Relaxed structures from a DFT study of these cases:
- P on Si's site with added H near the interface of nitrided SiO2 on the polar faces of 4H-SiC
- P on Si's site near the interface of nitrided SiO2 on the polar faces of 4H-SiC

They can include metastable forms and reference structures, such as a clean host or a free molecule. Learned potentials proposed many of the starting structures, and made any amorphous part.

A periodic cell (C83H4N13O62PSi121), relaxed in r2SCAN:
284
Lattice="11.0972 0 0 -0.4268 11.089 0 -0.4669 -0.38 26.8402" pbc="T T T"
C 7.975 0.714 0.544
C 2.014 2.071 0.714
C 3.275 7.3 0.694
C 0.198 7.963 0.68
C 10.116 2.953 0.793
C 6.329 6.526 0.754
N 4.992 1.389 0.923
C 1.203 5.071 0.859
N 8.364 8.799 0.885
N 5.394 9.578 0.866
N 2.438 10.263 0.942
N 10.533 10.985 0.896
N 7.079 3.619 0.963
N 4.179 4.295 0.972
N 9.238 5.838 1
Si 9.717 1.149 1.307
Si 6.668 1.915 1.349
Si 5.016 7.864 1.28
Si 1.982 8.563 1.33
Si 10.036 9.302 1.293
Si 7.093 10.019 1.253
Si 1.565 0.337 1.362
Si 3.745 2.6 1.363
Si 0.75 3.346 1.422
Si 8.76 4.149 1.422
Si 5.828 4.787 1.435
Si 2.931 5.526 1.426
Si 8.037 7.089 1.402
Si 4.127 10.769 1.362
Si -0.171 6.266 1.458
C 9.671 1.148 3.211
C 6.697 1.869 3.24
C 4.982 7.782 3.196
C 1.98 8.509 3.228
C 10.116 9.255 3.208
C 7.12 10.04 3.183
C 1.567 0.392 3.252
C 3.699 2.602 3.261
C 0.729 3.351 3.288
C 8.811 4.102 3.287
C 5.84 4.837 3.301
C 2.868 5.575 3.293
C -0.133 6.307 3.306
C 7.968 7.07 3.276
C 4.132 10.743 3.25
Si 8.828 10.501 3.844
Si 6.269 0.152 3.875
Si 3.277 0.879 3.893
Si 0.287 1.621 3.882
Si 8.394 2.367 3.886
Si 5.412 3.098 3.903
Si 2.438 3.84 3.911
Si 10.523 4.585 3.903
Si 7.539 5.342 3.917
Si 4.569 6.072 3.904
Si 1.577 6.799 3.906
Si 9.677 7.556 3.901
Si 6.687 8.309 3.858
Si 3.699 9.013 3.861
Si 0.713 9.752 3.877
C 6.276 0.146 5.772
C 3.287 0.875 5.792
C 0.29 1.631 5.776
C 8.4 2.365 5.781
C 5.414 3.096 5.798
C 2.425 3.842 5.797
C 10.51 4.607 5.77
C 7.533 5.339 5.798
C 4.564 6.068 5.792
C 1.574 6.803 5.797
C 9.673 7.561 5.788
C 6.684 8.293 5.767
C 3.704 9.004 5.764
C 0.723 9.753 5.78
C 8.831 10.496 5.752
Si 1.575 0.395 6.391
Si 9.682 1.126 6.392
Si 6.698 1.862 6.423
Si 3.702 2.602 6.407
Si 0.689 3.381 6.366
Si 8.808 4.103 6.398
Si 5.831 4.828 6.423
Si 2.86 5.571 6.415
Si -0.147 6.33 6.402
Si 7.966 7.063 6.413
Si 4.986 7.786 6.415
Si 2.006 8.523 6.43
Si 10.112 9.279 6.412
Si 7.127 10.007 6.403
Si 4.152 10.719 6.403
C 0.565 3.506 8.211
C 1.586 0.33 8.27
C 9.692 1.123 8.274
C 6.719 1.85 8.312
C 3.768 2.595 8.288
C 8.778 4.115 8.273
C 5.82 4.811 8.314
C 2.862 5.561 8.296
C -0.159 6.361 8.281
C 7.972 7.055 8.309
C 4.997 7.76 8.31
C 2.022 8.504 8.328
C 10.128 9.29 8.309
C 7.146 9.993 8.301
C 4.197 10.675 8.277
H 1.309 2.788 8.54
Si -0.117 -0.078 8.944
Si 7.996 0.629 8.934
Si 10.031 2.872 8.853
Si 7.105 3.587 8.934
Si 1.129 5.16 8.877
Si 9.254 5.821 8.926
Si 6.268 6.537 8.944
Si 8.424 8.779 8.94
Si 5.448 9.47 8.937
Si 5.01 1.31 8.957
Si 4.118 4.326 8.959
Si 3.29 7.273 8.957
Si 0.3 8.053 8.95
Si 2.488 10.235 8.973
P 2.624 1.504 9.169
C 10.086 2.835 10.704
C 1.168 5.111 10.739
C 8.005 0.626 10.837
C 2.074 2.044 10.762
C 7.142 3.592 10.834
C 9.275 5.801 10.832
C 6.283 6.536 10.843
C 8.427 8.776 10.838
C 5.431 9.472 10.847
C -0.092 -0.094 10.852
C 5.028 1.354 10.859
C 4.148 4.316 10.868
C 3.291 7.259 10.869
C 0.289 8.018 10.864
C 2.441 10.199 10.893
Si 0.738 3.332 11.105
Si 9.72 1.143 11.44
Si 8.87 4.064 11.434
Si 7.997 7.044 11.44
Si 6.726 1.866 11.458
Si 3.754 2.592 11.511
Si 5.874 4.816 11.485
Si 2.848 5.535 11.493
Si -0.117 6.277 11.485
Si 4.996 7.743 11.498
Si 1.996 8.475 11.505
Si 10.129 9.277 11.483
Si 7.132 9.993 11.461
Si 4.16 10.711 11.479
Si 1.605 0.35 11.556
C 0.767 3.301 12.842
C 9.742 1.165 13.34
C 6.707 1.877 13.329
C 8.01 7.051 13.307
C 3.711 2.6 13.402
C 8.917 4.043 13.355
C 5.917 4.823 13.402
C 2.835 5.493 13.432
C -0.116 6.242 13.441
C 4.981 7.713 13.424
C 1.979 8.468 13.393
C 10.127 9.304 13.397
C 7.126 10.001 13.352
C 4.155 10.7 13.374
C 1.609 0.399 13.523
Si 0.373 1.83 13.894
Si 8.427 2.354 13.938
Si 2.227 3.726 13.885
Si -0.354 4.368 13.874
Si 7.677 5.324 13.93
Si 3.697 8.969 13.947
Si 6.274 0.152 13.965
Si 3.355 0.873 14.033
Si 5.449 3.121 14.012
Si 9.688 7.572 13.964
Si 6.712 8.256 13.981
Si 8.82 10.547 13.956
Si 4.563 5.954 14.062
Si 1.577 6.718 14.095
Si 0.73 9.724 14.094
C 0.745 3.297 15.174
O 7.962 5.441 15.546
H 6.725 8.252 15.463
O 8.416 2.191 15.58
O 3.5 8.927 15.572
O 8.575 10.737 15.593
N 6.323 0.406 15.71
O 3.659 0.96 15.658
O 4.557 5.671 15.703
N 9.518 7.763 15.678
N 5.399 3.099 15.772
N 0.748 9.414 15.841
N 1.64 6.779 15.876
Si 7.947 0.754 16.209
Si 5.08 1.46 16.316
H 0.72 3.279 16.262
Si 2.146 8.419 16.31
Si 8.997 6.308 16.441
Si 5.019 4.492 16.744
O 10.366 5.43 16.714
Si -0.614 8.763 16.715
Si 0.618 6.242 17.193
O 6.125 5.174 17.727
O 0.036 7.67 17.74
O 7.939 0.872 17.788
O 3.917 3.926 17.835
O 8.232 6.765 17.76
O 2.604 8.397 17.838
O 9.761 9.676 17.841
O 4.925 1.518 17.932
Si 6.88 6.353 18.531
O 1.166 5.644 18.621
O 5.964 7.682 18.691
O 0.281 0.642 18.831
Si 3.999 2.588 18.762
O 2.52 1.978 18.965
Si 10.011 10.462 19.228
Si 7.627 0.386 19.289
O 6.029 10.346 19.327
Si 2.474 8.845 19.37
O 2.074 10.411 19.369
Si 1.724 0.731 19.57
Si 5.542 8.84 19.745
O 9.004 -0.252 19.805
O 7.435 5.817 19.944
Si 0.685 6.37 20.034
O 3.953 8.777 20.007
O 7.414 1.735 20.148
O 10.143 6.217 20.123
O 1.437 7.829 20.106
O 4.618 2.819 20.227
O -0.375 9.8 20.566
Si 8.804 5.526 20.76
O 8.924 3.898 20.874
O 6.238 8.45 21.143
O 1.421 0.856 21.172
Si 7.916 2.714 21.351
O 1.191 5.644 21.397
Si 5.121 2.623 21.748
Si 0.207 10.669 21.832
O 6.543 3.388 21.912
O 5.426 1.077 22.152
O 8.569 6.149 22.223
O 7.582 10.438 22.168
O 8.651 1.844 22.508
Si 6.598 9.212 22.506
O 10.519 0.045 22.771
O 3.978 3.128 22.758
O 1.256 9.903 22.803
Si 8.966 0.333 23.008
Si 1.288 5.786 23
O 5.293 9.81 23.242
O 2.339 6.931 23.442
Si 5.269 0.24 23.529
Si 7.721 6.619 23.494
O 7.329 8.173 23.46
O 1.825 4.381 23.562
O 6.389 5.713 23.663
O -0.107 6.136 23.728
O 3.709 0.232 23.869
Si 3.179 3.668 24.045
Si 2.028 10.363 24.161
O 8.621 0.017 24.576
O 4.582 7.325 24.691
O 6.134 0.868 24.77
O 4.196 4.686 24.785
Si 5.29 5.87 24.828
O 8.626 6.542 24.811
Si 2.984 7.531 24.788
O 2.567 9.066 24.936
O 1.494 0.138 25.124
O 2.643 2.537 25.071
Si 10.118 6.06 25.09
O -0.063 2.168 25.204
O 8.258 2.376 25.342
Si 7.592 0.872 25.511
O 9.972 4.477 25.453
Si 1.413 1.66 25.68
Si 9.723 2.92 25.815
O 2.518 6.707 26.116
O -0.296 7.159 26.11
O 6.125 5.875 26.206
H 0.785 4.696 26.609

A periodic cell (C83H4N13O62PSi121, charge +1, net moment 1 μB), relaxed in r2SCAN:
284
Lattice="11.0972 0 0 -0.4268 11.089 0 -0.4669 -0.38 26.8402" pbc="T T T"
C 7.975 0.713 0.544
C 2.014 2.07 0.714
C 3.274 7.299 0.693
C 0.197 7.963 0.678
C 10.117 2.952 0.792
C 6.33 6.524 0.752
N 4.992 1.388 0.926
C 1.203 5.071 0.861
N 8.364 8.799 0.887
N 5.395 9.578 0.867
N 2.439 10.262 0.945
N 10.533 10.985 0.898
N 7.078 3.618 0.966
N 4.178 4.294 0.975
N 9.237 5.837 1.002
Si 7.093 10.021 1.248
Si 9.717 1.149 1.301
Si 6.669 1.913 1.344
Si 5.016 7.863 1.271
Si 1.982 8.563 1.326
Si 10.036 9.302 1.287
Si 1.565 0.337 1.354
Si 3.744 2.599 1.356
Si 0.751 3.344 1.417
Si 8.761 4.148 1.416
Si 5.828 4.787 1.43
Si 2.931 5.526 1.421
Si 8.037 7.088 1.396
Si 4.128 10.768 1.356
Si -0.171 6.266 1.452
C 9.673 1.148 3.212
C 6.697 1.868 3.243
C 4.982 7.782 3.195
C 1.981 8.509 3.23
C 10.116 9.255 3.209
C 7.119 10.04 3.184
C 4.133 10.742 3.25
C 1.567 0.391 3.252
C 3.7 2.601 3.261
C 0.729 3.35 3.291
C 8.81 4.101 3.286
C 5.84 4.836 3.302
C 2.868 5.574 3.295
C -0.133 6.308 3.304
C 7.967 7.07 3.275
Si 8.827 10.501 3.839
Si 6.269 0.15 3.871
Si 3.279 0.877 3.881
Si 0.288 1.619 3.876
Si 8.395 2.367 3.88
Si 5.413 3.098 3.896
Si 2.44 3.84 3.905
Si 10.521 4.587 3.894
Si 7.539 5.342 3.911
Si 4.569 6.073 3.898
Si 1.577 6.798 3.899
Si 9.676 7.556 3.895
Si 6.687 8.309 3.852
Si 3.7 9.013 3.856
Si 0.712 9.751 3.87
C 6.272 0.145 5.779
C 3.289 0.874 5.789
C 0.293 1.628 5.782
C 8.402 2.366 5.78
C 5.414 3.097 5.8
C 2.427 3.84 5.802
C 10.507 4.61 5.764
C 7.532 5.34 5.797
C 4.564 6.07 5.792
C 1.573 6.8 5.795
C 9.672 7.563 5.787
C 6.683 8.294 5.767
C 3.704 9.007 5.77
C 0.723 9.754 5.784
C 8.829 10.497 5.752
Si 0.684 3.386 6.348
Si 1.582 0.392 6.375
Si 9.681 1.124 6.387
Si 6.703 1.864 6.409
Si 3.706 2.597 6.389
Si 8.806 4.106 6.391
Si 5.831 4.832 6.417
Si 2.862 5.571 6.409
Si -0.15 6.332 6.395
Si 7.965 7.064 6.409
Si 4.987 7.788 6.411
Si 2.004 8.518 6.415
Si 10.108 9.279 6.407
Si 7.125 10.006 6.399
Si 4.147 10.723 6.402
C 0.536 3.534 8.194
C 1.62 0.331 8.29
C 9.701 1.124 8.273
C 6.731 1.859 8.305
C 3.768 2.567 8.303
C 8.774 4.119 8.27
C 5.816 4.813 8.313
C 2.861 5.553 8.294
C -0.164 6.364 8.278
C 7.97 7.058 8.308
C 4.992 7.769 8.31
C 2.012 8.489 8.319
C 10.127 9.294 8.309
C 7.137 9.998 8.301
C 4.168 10.701 8.305
H 1.289 2.809 8.524
Si 8.004 0.625 8.938
Si 10.017 2.875 8.855
Si 7.108 3.6 8.938
Si 1.125 5.173 8.879
Si 9.25 5.825 8.928
Si 6.266 6.543 8.946
Si 8.417 8.781 8.942
Si 5.443 9.476 8.948
Si -0.122 -0.083 8.957
Si 5.066 1.319 8.957
Si 4.124 4.334 8.97
Si 3.294 7.265 8.96
Si 0.286 8.048 8.953
Si 2.482 10.172 8.973
P 2.483 1.645 9.1
C 10.088 2.834 10.703
C 1.169 5.11 10.738
C 8.005 0.627 10.836
C 5.022 1.351 10.849
C 2.086 2.033 10.761
C 7.142 3.592 10.833
C 9.275 5.801 10.832
C 6.281 6.538 10.843
C 8.425 8.777 10.838
C -0.092 -0.096 10.855
C 4.15 4.317 10.87
C 3.29 7.258 10.868
C 0.288 8.018 10.864
C 5.429 9.473 10.852
C 2.443 10.205 10.881
Si 0.731 3.34 11.114
Si 9.719 1.144 11.448
Si 8.87 4.067 11.44
Si 7.996 7.045 11.445
Si 6.727 1.867 11.46
Si 3.764 2.596 11.512
Si 5.878 4.819 11.492
Si 2.847 5.535 11.501
Si -0.12 6.276 11.492
Si 4.996 7.742 11.506
Si 1.995 8.473 11.507
Si 10.126 9.273 11.491
Si 7.133 9.993 11.469
Si 4.163 10.709 11.486
Si 1.602 0.34 11.558
C 0.772 3.295 12.844
C 9.742 1.164 13.341
C 6.705 1.876 13.326
C 8.01 7.051 13.308
C 3.711 2.597 13.395
C 8.918 4.041 13.355
C 5.918 4.823 13.403
C 2.836 5.492 13.432
C -0.114 6.241 13.441
C 4.981 7.713 13.425
C 1.98 8.47 13.386
C 10.126 9.303 13.397
C 7.125 10.001 13.354
C 4.155 10.7 13.371
C 1.611 0.398 13.515
Si 0.374 1.826 13.897
Si 8.426 2.352 13.941
Si 2.23 3.726 13.889
Si -0.352 4.368 13.878
Si 7.679 5.324 13.935
Si 3.697 8.969 13.95
Si 6.275 0.152 13.97
Si 3.357 0.872 14.034
Si 5.45 3.121 14.017
Si 9.687 7.572 13.971
Si 6.712 8.254 13.987
Si 8.819 10.546 13.962
Si 4.564 5.953 14.068
Si 1.578 6.719 14.101
Si 0.73 9.721 14.097
C 0.749 3.292 15.173
O 7.967 5.44 15.546
H 6.722 8.248 15.467
O 8.413 2.189 15.578
O 3.497 8.932 15.57
O 8.573 10.738 15.594
N 6.321 0.407 15.709
O 3.658 0.961 15.654
O 4.556 5.669 15.704
N 9.516 7.766 15.679
N 5.396 3.099 15.77
N 0.748 9.415 15.837
N 1.644 6.782 15.873
Si 7.944 0.754 16.217
Si 5.077 1.46 16.321
H 0.723 3.276 16.261
Si 2.147 8.422 16.317
Si 9 6.308 16.446
O 10.373 5.431 16.701
Si -0.616 8.767 16.719
Si 5.021 4.493 16.752
Si 0.622 6.242 17.195
O 6.132 5.176 17.722
O 0.039 7.672 17.734
O 7.934 0.873 17.792
O 3.918 3.925 17.836
O 8.235 6.764 17.762
O 2.607 8.399 17.84
O 9.763 9.682 17.839
O 4.922 1.518 17.933
Si 6.883 6.353 18.537
O 1.169 5.644 18.619
O 5.966 7.681 18.691
O 0.282 0.643 18.833
Si 3.999 2.588 18.77
O 2.52 1.978 18.967
Si 10.013 10.463 19.232
Si 7.626 0.384 19.297
O 6.028 10.344 19.327
Si 2.476 8.845 19.376
O 2.076 10.411 19.367
Si 1.726 0.73 19.575
Si 5.543 8.839 19.748
O 9.004 -0.255 19.804
O 7.439 5.813 19.945
Si 0.688 6.367 20.038
O 3.955 8.773 20.009
O 10.147 6.213 20.122
O 1.437 7.827 20.103
O 7.416 1.734 20.154
O 4.624 2.82 20.23
O -0.373 9.798 20.566
Si 8.809 5.523 20.762
O 8.928 3.895 20.877
O 6.242 8.448 21.145
O 1.425 0.852 21.176
Si 7.92 2.713 21.356
O 1.198 5.64 21.398
Si 5.125 2.622 21.752
Si 0.21 10.665 21.835
O 6.547 3.385 21.918
O 5.425 1.075 22.153
O 8.572 6.148 22.224
O 7.583 10.438 22.17
O 8.656 1.843 22.512
Si 6.601 9.21 22.508
O 10.523 0.04 22.774
O 3.98 3.128 22.76
O 1.258 9.897 22.805
Si 8.97 0.331 23.007
Si 1.293 5.782 23
O 5.295 9.806 23.244
O 2.349 6.923 23.443
Si 5.269 0.236 23.529
Si 7.723 6.619 23.493
O 7.332 8.173 23.463
O 1.824 4.377 23.567
O 6.388 5.715 23.663
O -0.101 6.137 23.728
O 3.71 0.226 23.876
Si 3.182 3.666 24.046
Si 2.029 10.357 24.162
O 8.625 0.018 24.578
O 4.584 7.324 24.713
O 6.132 0.865 24.772
O 4.196 4.684 24.791
Si 5.292 5.867 24.829
O 8.627 6.537 24.812
Si 2.985 7.527 24.791
O 2.563 9.06 24.944
O 1.496 0.133 25.13
O 2.647 2.535 25.076
Si 10.12 6.06 25.085
O -0.063 2.164 25.204
O 8.256 2.378 25.346
Si 7.593 0.873 25.503
O 9.979 4.478 25.459
Si 1.415 1.657 25.673
Si 9.725 2.92 25.808
O 2.512 6.702 26.12
O -0.295 7.158 26.111
O 6.131 5.863 26.208
H 0.784 4.694 26.611

A periodic cell (C83H4N13O62PSi121, charge +1, net moment 1 μB), relaxed in r2SCAN:
284
Lattice="11.0972 0 0 -0.4268 11.089 0 -0.4669 -0.38 26.8402" pbc="T T T"
C 7.983 0.701 0.544
C 2.024 2.058 0.711
C 3.284 7.288 0.691
C 0.206 7.947 0.685
C 10.127 2.938 0.794
C 6.341 6.512 0.753
N 5.004 1.376 0.923
C 1.214 5.057 0.863
N 8.373 8.785 0.89
N 5.405 9.565 0.865
N 2.448 10.249 0.941
N 10.541 10.969 0.898
N 7.094 3.606 0.974
N 4.192 4.283 0.973
N 9.248 5.822 1.01
Si 7.102 10.007 1.248
Si 1.574 0.323 1.35
Si 9.725 1.134 1.3
Si 6.68 1.9 1.346
Si 5.027 7.851 1.271
Si 1.992 8.55 1.327
Si 10.045 9.287 1.291
Si 3.755 2.587 1.352
Si 0.761 3.33 1.417
Si 8.776 4.133 1.427
Si 5.841 4.775 1.431
Si 2.943 5.515 1.419
Si 8.047 7.074 1.4
Si 4.138 10.756 1.353
Si -0.16 6.247 1.462
C 1.575 0.377 3.246
C 9.68 1.131 3.212
C 6.707 1.855 3.244
C 4.993 7.772 3.194
C 1.99 8.498 3.23
C 10.125 9.237 3.213
C 7.127 10.027 3.184
C 4.141 10.73 3.246
C 3.711 2.589 3.256
C 0.743 3.332 3.29
C 8.83 4.086 3.301
C 5.855 4.825 3.303
C 2.881 5.564 3.292
C -0.121 6.285 3.318
C 7.979 7.055 3.28
Si 8.835 10.484 3.84
Si 6.275 0.137 3.872
Si 3.285 0.865 3.876
Si 0.296 1.602 3.87
Si 8.404 2.351 3.884
Si 5.423 3.087 3.893
Si 2.452 3.829 3.898
Si 10.546 4.558 3.918
Si 7.556 5.326 3.918
Si 4.584 6.063 3.895
Si 1.588 6.787 3.899
Si 9.689 7.536 3.902
Si 6.698 8.296 3.854
Si 3.71 9.003 3.856
Si 0.72 9.739 3.869
C 6.274 0.135 5.779
C 3.288 0.868 5.778
C 0.295 1.604 5.77
C 8.408 2.348 5.784
C 5.425 3.09 5.794
C 2.446 3.835 5.79
C 10.551 4.564 5.81
C 7.556 5.32 5.805
C 4.582 6.063 5.787
C 1.584 6.795 5.793
C 9.689 7.535 5.795
C 6.695 8.28 5.769
C 3.711 9.002 5.77
C 0.727 9.742 5.782
C 8.834 10.477 5.753
Si 1.581 0.38 6.376
Si 9.683 1.106 6.385
Si 6.703 1.855 6.41
Si 3.718 2.592 6.379
Si 0.739 3.326 6.379
Si 8.831 4.08 6.403
Si 5.848 4.822 6.416
Si 2.877 5.573 6.392
Si -0.126 6.303 6.407
Si 7.978 7.048 6.414
Si 4.996 7.783 6.411
Si 2.009 8.516 6.415
Si 10.115 9.257 6.406
Si 7.127 9.995 6.399
Si 4.143 10.724 6.402
C 1.597 0.424 8.295
C 9.682 1.1 8.271
C 6.694 1.864 8.305
C 3.686 2.567 8.285
C 0.765 3.288 8.288
C 8.835 4.085 8.28
C 5.839 4.81 8.31
C 2.883 5.6 8.266
C -0.128 6.298 8.289
C 7.983 7.042 8.312
C 4.996 7.779 8.308
C 2 8.529 8.32
C 10.128 9.265 8.305
C 7.127 9.993 8.299
C 4.141 10.722 8.307
Si -0.132 -0.1 8.944
Si 7.976 0.625 8.936
Si 5 1.346 8.944
P 2.033 2.086 8.884
Si 10.079 2.822 8.874
Si 7.128 3.591 8.939
Si 1.188 5.1 8.899
Si 9.27 5.804 8.936
Si 6.27 6.544 8.947
Si 8.412 8.773 8.941
Si 5.425 9.491 8.947
Si 4.117 4.338 8.956
Si 3.292 7.3 8.957
Si 0.293 8.021 8.955
Si 2.443 10.239 8.963
H 2.504 3.943 9.656
C 2.031 2.076 10.693
C 10.078 2.836 10.719
C -0.115 -0.094 10.843
C 7.985 0.635 10.834
C 4.989 1.366 10.834
C 7.136 3.599 10.833
C 1.158 5.122 10.767
C 9.269 5.804 10.839
C 6.274 6.549 10.843
C 8.413 8.782 10.836
C 5.413 9.487 10.849
C 4.153 4.338 10.878
C 3.279 7.277 10.866
C 0.277 8.024 10.863
C 2.423 10.235 10.867
Si 0.708 3.352 11.158
Si 9.702 1.145 11.45
Si 8.86 4.07 11.448
Si 7.988 7.052 11.446
Si 1.58 0.378 11.508
Si 6.701 1.876 11.451
Si 3.72 2.605 11.472
Si 5.878 4.831 11.495
Si 2.845 5.556 11.52
Si -0.133 6.292 11.506
Si 4.987 7.755 11.504
Si 1.982 8.497 11.498
Si 10.112 9.281 11.486
Si 7.118 10 11.465
Si 4.142 10.725 11.474
C 0.746 3.316 12.877
C 9.724 1.172 13.343
C 6.683 1.886 13.316
C 7.998 7.061 13.309
C 7.109 10.011 13.35
C 3.684 2.608 13.369
C 8.904 4.05 13.363
C 5.907 4.835 13.405
C 2.826 5.507 13.445
C 4.968 7.726 13.423
C 1.968 8.488 13.378
C 10.111 9.315 13.392
C 4.137 10.713 13.358
C 1.593 0.42 13.486
C -0.127 6.255 13.454
Si 0.357 1.836 13.908
Si 8.405 2.36 13.939
Si 2.216 3.737 13.901
Si -0.371 4.382 13.906
Si 7.667 5.335 13.94
Si 3.683 8.985 13.942
Si 6.255 0.162 13.961
Si 3.335 0.886 14.015
Si 5.425 3.13 14.001
Si 9.674 7.587 13.974
Si 6.699 8.266 13.985
Si 8.801 10.554 13.96
Si 4.555 5.968 14.073
Si 1.567 6.739 14.103
Si 0.716 9.742 14.081
C 0.737 3.298 15.198
H 6.709 8.259 15.466
O 3.634 0.972 15.636
O 8.386 2.194 15.576
O 7.961 5.455 15.55
O 3.486 8.954 15.562
O 8.551 10.743 15.591
N 6.298 0.414 15.7
O 4.554 5.686 15.709
N 9.502 7.785 15.68
N 5.367 3.107 15.757
N 0.735 9.438 15.825
N 1.637 6.808 15.874
Si 7.92 0.757 16.213
Si 5.052 1.468 16.308
H 0.718 3.276 16.287
Si 2.135 8.451 16.313
Si 8.992 6.326 16.448
Si 5.013 4.501 16.749
O 10.369 5.453 16.7
Si -0.625 8.788 16.713
Si 0.616 6.266 17.194
O 6.134 5.173 17.718
O 0.032 7.696 17.731
O 7.911 0.872 17.788
O 3.916 3.937 17.84
O 8.231 6.775 17.768
O 2.593 8.44 17.836
O 9.754 9.702 17.835
O 4.901 1.522 17.921
Si 6.879 6.35 18.539
O 1.166 5.664 18.615
O 5.96 7.676 18.697
O 0.289 0.652 18.831
Si 3.996 2.598 18.771
O 2.515 1.999 18.984
Si 10.012 10.478 19.229
Si 7.62 0.388 19.297
O 6.031 10.34 19.337
Si 2.472 8.862 19.38
O 2.085 10.431 19.395
Si 1.724 0.746 19.587
O 9.007 -0.233 19.804
Si 5.54 8.835 19.754
O 7.439 5.806 19.945
Si 0.686 6.378 20.037
O 3.951 8.772 20.009
O 10.146 6.217 20.121
O 1.432 7.84 20.102
O 7.41 1.74 20.151
O 4.636 2.82 20.226
O -0.375 9.807 20.562
Si 8.81 5.522 20.762
O 8.932 3.895 20.879
O 1.407 0.867 21.185
O 6.235 8.438 21.151
Si 7.923 2.712 21.356
O 1.198 5.649 21.395
Si 5.132 2.62 21.75
Si 0.207 10.667 21.835
O 6.553 3.385 21.923
O 5.434 1.073 22.153
O 8.576 6.148 22.224
O 7.584 10.429 22.163
O 8.659 1.834 22.507
Si 6.601 9.204 22.51
O 10.521 0.026 22.783
O 3.985 3.122 22.756
O 1.264 9.897 22.796
Si 8.968 0.323 23.004
Si 1.298 5.78 22.998
O 5.299 9.805 23.25
O 2.356 6.918 23.443
Si 5.273 0.235 23.529
Si 7.728 6.615 23.495
O 7.334 8.169 23.467
O 1.829 4.372 23.557
O 6.395 5.709 23.664
O -0.095 6.131 23.732
O 3.712 0.227 23.869
Si 3.185 3.662 24.04
Si 2.034 10.353 24.154
O 8.619 0.008 24.574
O 4.591 7.318 24.716
O 6.132 0.865 24.776
O 4.199 4.679 24.788
Si 5.298 5.859 24.829
O 8.633 6.532 24.814
Si 2.993 7.523 24.789
O 2.572 9.057 24.935
O 1.502 0.126 25.125
O 2.649 2.532 25.072
Si 10.125 6.05 25.088
O -0.058 2.155 25.204
O 8.262 2.368 25.349
Si 7.594 0.865 25.504
O 9.983 4.468 25.462
Si 1.421 1.649 25.67
Si 9.73 2.91 25.811
O 2.517 6.701 26.119
O -0.29 7.142 26.12
O 6.137 5.851 26.208
H 0.789 4.684 26.613
